CaCu5-type Cu5Y, r2SCAN structure
functional: r2SCAN + Boltzmann transport with a constant mean free path
remark: this method missed its lab check; so anisotropic that a polycrystal's value can lie far from the mean
ordinary Hall coefficient for B ∥ a and ω_cτ ≪ 1 at 295 K (R_H < 0 for electrons): -0.607 ×10⁻¹⁰ m³/C
low-field ordinary Hall coeff. (295 K, B ∥ c, n-type negative): -3.24 ×10⁻¹⁰ m³/C
ordinary Hall effect (OHE) coefficient averaged over orientations at 295 K (weak field, negative for electrons): -1.49 ×10⁻¹⁰ m³/C

NiScB4 (Pbam), r2SCAN structure, axes c < a < b
functional: PBEsol + Boltzmann transport with a constant mean free path
remark: the same calculation in r2SCAN missed its lab check; the mean Hall coefficient's sign depends on the scattering that is assumed; so anisotropic that a polycrystal's value can lie far from the mean
ordinary Hall coefficient for B ∥ a and ω_cτ ≪ 1 at 295 K (R_H < 0 for electrons): -1.92 ×10⁻¹⁰ m³/C
ordinary R_H (B ∥ b, B → 0, 295 K): -3.73 ×10⁻¹⁰ m³/C
low-field ordinary Hall coeff. (295 K, B ∥ c, n-type negative): 5.04 ×10⁻¹⁰ m³/C
ordinary Hall effect (OHE) coefficient averaged over orientations at 295 K (weak field, negative for electrons): -0.203 ×10⁻¹⁰ m³/C

Au2Sr (Imma), r2SCAN structure, axes a < b < c
functional: r2SCAN+SOC + Boltzmann transport with a constant mean free path
remark: the same calculation in r2SCAN missed its lab check
ordinary Hall coefficient for B ∥ a and ω_cτ ≪ 1 at 295 K (R_H < 0 for electrons): -3.81 ×10⁻¹⁰ m³/C
ordinary R_H (B ∥ b, B → 0, 295 K): -1.45 ×10⁻¹⁰ m³/C
low-field ordinary Hall coeff. (295 K, B ∥ c, n-type negative): -3.98 ×10⁻¹⁰ m³/C
ordinary Hall effect (OHE) coefficient averaged over orientations at 295 K (weak field, negative for electrons): -3.08 ×10⁻¹⁰ m³/C

BaNi2P4 (I4/mmm), r2SCAN structure
functional: r2SCAN + Boltzmann transport with a constant mean free path
remark: this method missed its lab check
ordinary Hall coefficient for B ∥ a and ω_cτ ≪ 1 at 295 K (R_H < 0 for electrons): 4.66 ×10⁻¹⁰ m³/C
low-field ordinary Hall coeff. (295 K, B ∥ c, n-type negative): 4.68 ×10⁻¹⁰ m³/C
ordinary Hall effect (OHE) coefficient averaged over orientations at 295 K (weak field, negative for electrons): 4.67 ×10⁻¹⁰ m³/C

Zr5Sb3P (P63/mcm), r2SCAN structure
functional: r2SCAN + Boltzmann transport with a constant mean free path
remark: this method missed its lab check
ordinary Hall coefficient for B ∥ a and ω_cτ ≪ 1 at 295 K (R_H < 0 for electrons): -3.28 ×10⁻¹⁰ m³/C
low-field ordinary Hall coeff. (295 K, B ∥ c, n-type negative): -11.0 ×10⁻¹⁰ m³/C
ordinary Hall effect (OHE) coefficient averaged over orientations at 295 K (weak field, negative for electrons): -5.84 ×10⁻¹⁰ m³/C

Zr5Sn3S (P63/mcm), r2SCAN structure
functional: HSE06 + Boltzmann transport with a constant relaxation time
remark: the same calculation in r2SCAN missed its lab check on Hall coefficients for a constant mean free path; a component's sign depends on the scattering that is assumed; so anisotropic that a polycrystal's value can lie far from the mean
ordinary Hall coefficient for B ∥ a and ω_cτ ≪ 1 at 295 K (R_H < 0 for electrons): 6.64 ×10⁻¹⁰ m³/C
low-field ordinary Hall coeff. (295 K, B ∥ c, n-type negative): 2.90 ×10⁻¹⁰ m³/C
ordinary Hall effect (OHE) coefficient averaged over orientations at 295 K (weak field, negative for electrons): 5.39 ×10⁻¹⁰ m³/C

NiNbB2 (Pnma), r2SCAN structure, axes b < a < c
functional: r2SCAN + Boltzmann transport with a constant relaxation time
remark: this method missed its lab check on Hall coefficients for a constant mean free path; so anisotropic that a polycrystal's value can lie far from the mean
ordinary Hall coefficient for B ∥ a and ω_cτ ≪ 1 at 295 K (R_H < 0 for electrons): -12.1 ×10⁻¹⁰ m³/C
ordinary R_H (B ∥ b, B → 0, 295 K): 3.86 ×10⁻¹⁰ m³/C
low-field ordinary Hall coeff. (295 K, B ∥ c, n-type negative): 0.741 ×10⁻¹⁰ m³/C
ordinary Hall effect (OHE) coefficient averaged over orientations at 295 K (weak field, negative for electrons): -2.51 ×10⁻¹⁰ m³/C

pyrite-type copper ditelluride, r2SCAN structure
functional: r2SCAN+SOC + Boltzmann transport with a constant mean free path
remark: the same calculation in r2SCAN missed its lab check
ordinary R_H (295 K, B → 0): 0.130 ×10⁻¹⁰ m³/C

PdTa2Se6 (C2/m), r2SCAN structure, axes b < c < a
functional: LAK + Boltzmann transport with a constant mean free path
remark: the same calculation in r2SCAN missed its lab check; without dispersion, so weakly bound layers or chains may lie too far apart; the mean Hall coefficient's sign depends on the scattering that is assumed; so anisotropic that a polycrystal's value can lie far from the mean; numerically unsure, as it hardly conducts in one direction
ordinary Hall effect (OHE) coefficient averaged over orientations at 295 K (weak field, negative for electrons): -72.3 ×10⁻¹⁰ m³/C

δ-yttrium(II) hydride, r2SCAN structure
functional: HSE06 + Boltzmann transport with a constant relaxation time
remark: the same calculation in r2SCAN missed its lab check on Hall coefficients for a constant mean free path
ordinary R_H (295 K, B → 0): -0.048 ×10⁻¹⁰ m³/C

C15 Al2Sc (Fd-3m), r2SCAN structure
functional: HSE06 + Boltzmann transport with a constant mean free path
remark: the same calculation in r2SCAN missed its lab check
ordinary R_H (295 K, B → 0): 3.01 ×10⁻¹⁰ m³/C

Ni2GeP (Pbcm), r2SCAN structure, axes c < b < a
functional: PBEsol + Boltzmann transport with a constant relaxation time
remark: the same calculation in r2SCAN missed its lab check on Hall coefficients for a constant mean free path
ordinary Hall coefficient for B ∥ a and ω_cτ ≪ 1 at 295 K (R_H < 0 for electrons): 1.25 ×10⁻¹⁰ m³/C
ordinary R_H (B ∥ b, B → 0, 295 K): 0.322 ×10⁻¹⁰ m³/C
low-field ordinary Hall coeff. (295 K, B ∥ c, n-type negative): -1.14 ×10⁻¹⁰ m³/C
ordinary Hall effect (OHE) coefficient averaged over orientations at 295 K (weak field, negative for electrons): 0.146 ×10⁻¹⁰ m³/C

B2 FeTi, r2SCAN structure
functional: PBEsol + Boltzmann transport with a constant relaxation time
remark: the same calculation in r2SCAN missed its lab check on Hall coefficients for a constant mean free path
ordinary R_H (295 K, B → 0): 5.50 ×10⁻¹⁰ m³/C

InMgY (P-62m), r2SCAN structure
functional: HSE06 + Boltzmann transport with a constant relaxation time
remark: the same calculation in r2SCAN missed its lab check on Hall coefficients for a constant mean free path; the mean Hall coefficient's sign depends on the scattering that is assumed; so anisotropic that a polycrystal's value can lie far from the mean
ordinary Hall coefficient for B ∥ a and ω_cτ ≪ 1 at 295 K (R_H < 0 for electrons): -12.6 ×10⁻¹⁰ m³/C
low-field ordinary Hall coeff. (295 K, B ∥ c, n-type negative): 122 ×10⁻¹⁰ m³/C
ordinary Hall effect (OHE) coefficient averaged over orientations at 295 K (weak field, negative for electrons): 32.4 ×10⁻¹⁰ m³/C

Ni2HfGa (Fm-3m)
functional: RPBE + Boltzmann transport with electron-phonon scattering
remark: the same calculation in r2SCAN missed its lab check on Hall coefficients for a constant mean free path
ordinary R_H (295 K, B → 0): -0.478 ×10⁻¹⁰ m³/C
Hall mobility limited by electron-phonon scattering at T = 295 K: 0.79 cm²/(V s)

LuCuSn (P63/mmc), r2SCAN structure
functional: r2SCAN+SOC + Boltzmann transport with a constant mean free path
remark: the same calculation in r2SCAN missed its lab check; the mean Hall coefficient's sign depends on the scattering that is assumed
ordinary Hall coefficient for B ∥ a and ω_cτ ≪ 1 at 295 K (R_H < 0 for electrons): -1.02 ×10⁻¹⁰ m³/C
low-field ordinary Hall coeff. (295 K, B ∥ c, n-type negative): -1.28 ×10⁻¹⁰ m³/C
ordinary Hall effect (OHE) coefficient averaged over orientations at 295 K (weak field, negative for electrons): -1.11 ×10⁻¹⁰ m³/C

Cu2ScSi2 (I4/mmm)
functional: r2SCAN + Boltzmann transport with electron-phonon scattering
remark: this method missed its lab check on Hall coefficients for a constant mean free path
ordinary Hall coefficient for B ∥ a and ω_cτ ≪ 1 at 295 K (R_H < 0 for electrons): 2.13 ×10⁻¹⁰ m³/C
low-field ordinary Hall coeff. (295 K, B ∥ c, n-type negative): 0.797 ×10⁻¹⁰ m³/C
ordinary Hall effect (OHE) coefficient averaged over orientations at 295 K (weak field, negative for electrons): 1.68 ×10⁻¹⁰ m³/C
phonon-limited Hall mobility at 295 K from direction-averaged transport coefficients: 17 cm²/(V s)

Ir4MgBa2Ge4 (Cmcm), r2SCAN structure, axes b < a < c
functional: HSE06 + Boltzmann transport with a constant relaxation time
remark: the same calculation in r2SCAN missed its lab check on Hall coefficients for a constant mean free path; a component's sign depends on the scattering that is assumed; so anisotropic that a polycrystal's value can lie far from the mean
ordinary Hall coefficient for B ∥ a and ω_cτ ≪ 1 at 295 K (R_H < 0 for electrons): 0.097 ×10⁻¹⁰ m³/C
ordinary R_H (B ∥ b, B → 0, 295 K): -3.77 ×10⁻¹⁰ m³/C
low-field ordinary Hall coeff. (295 K, B ∥ c, n-type negative): 10.8 ×10⁻¹⁰ m³/C
ordinary Hall effect (OHE) coefficient averaged over orientations at 295 K (weak field, negative for electrons): 2.38 ×10⁻¹⁰ m³/C

C54 TiGe2 (Fddd), axes a < b < c
functional: r2SCAN + Boltzmann transport with electron-phonon scattering
remark: this method missed its lab check on Hall coefficients for a constant mean free path
ordinary Hall coefficient for B ∥ a and ω_cτ ≪ 1 at 295 K (R_H < 0 for electrons): -0.399 ×10⁻¹⁰ m³/C
ordinary R_H (B ∥ b, B → 0, 295 K): -1.13 ×10⁻¹⁰ m³/C
low-field ordinary Hall coeff. (295 K, B ∥ c, n-type negative): -0.997 ×10⁻¹⁰ m³/C
ordinary Hall effect (OHE) coefficient averaged over orientations at 295 K (weak field, negative for electrons): -0.840 ×10⁻¹⁰ m³/C
phonon-limited Hall mobility at 295 K from direction-averaged transport coefficients: 6.1 cm²/(V s)

RuLaSi2 (P2_1/m), r2SCAN structure, axes b < a < c
functional: LAK + Boltzmann transport with a constant relaxation time
remark: the same calculation in r2SCAN missed its lab check on Hall coefficients for a constant mean free path; a component's sign depends on the scattering that is assumed
ordinary Hall effect (OHE) coefficient averaged over orientations at 295 K (weak field, negative for electrons): 1.59 ×10⁻¹⁰ m³/C

IrNb3 (Pm-3n), r2SCAN structure
functional: HSE06 + Boltzmann transport with a constant mean free path
remark: the same calculation in r2SCAN missed its lab check; the mean Hall coefficient's sign depends on the scattering that is assumed
ordinary R_H (295 K, B → 0): 0.821 ×10⁻¹⁰ m³/C

antiperovskite AlTi3N, r2SCAN structure
functional: PBEsol + Boltzmann transport with a constant mean free path
remark: the same calculation in r2SCAN missed its lab check; the lattice has imaginary phonons at 295 K in one or more functionals
ordinary R_H (295 K, B → 0): 4.63 ×10⁻¹⁰ m³/C

niobium triselenide (NbSe3) (P2_1/m), r2SCAN structure, axes b < a < c
functional: PBEsol + Boltzmann transport with a constant mean free path
remark: the same calculation in r2SCAN missed its lab check; without dispersion, so weakly bound layers or chains may lie too far apart; so anisotropic that a polycrystal's value can lie far from the mean; numerically unsure, as it hardly conducts in one direction
ordinary Hall effect (OHE) coefficient averaged over orientations at 295 K (weak field, negative for electrons): -45.4 ×10⁻¹⁰ m³/C

hexagonal NiMg2, r2SCAN structure
functional: r2SCAN + Boltzmann transport with a constant mean free path
remark: this method missed its lab check; the mean Hall coefficient's sign depends on the scattering that is assumed; the bands' parts of the mean Hall coefficient nearly cancel, so unequal scattering could change even its sign
ordinary Hall coefficient for B ∥ a and ω_cτ ≪ 1 at 295 K (R_H < 0 for electrons): -0.953 ×10⁻¹⁰ m³/C
low-field ordinary Hall coeff. (295 K, B ∥ c, n-type negative): -2.72 ×10⁻¹⁰ m³/C
ordinary Hall effect (OHE) coefficient averaged over orientations at 295 K (weak field, negative for electrons): -1.54 ×10⁻¹⁰ m³/C